Calculated properties

At the PBEsol+U+V (U and V by linear response) level, the lithium nickel oxide LiNi3O4 [C2/m] (element: Ni) shows a largest moment of an atom by PBEsol+U+V of 1.67 μB.